r2SCAN gives ThCoN in #131 a maximum local moment m_max of 1.22 μB, a μ_0M_s of 0.00 T, a magnitude of the spin polarization at the Fermi level of 0.00 % and an E(lowest non-FM order) − E(FM) of -78 meV per magnetic atom.

r2SCAN+U predicts that FeCaTeO₆ in #149 has a calculated smallest direct band-gap energy E_g,dir of 0.63 eV.

r2SCAN predicts that the (0001) surface of TiB in #194 has a WF of 4.87 eV.

r2SCAN predicts that BeSc₂B₂C in #187 has a total magnetic moment per atom of 0.00 μB/atom.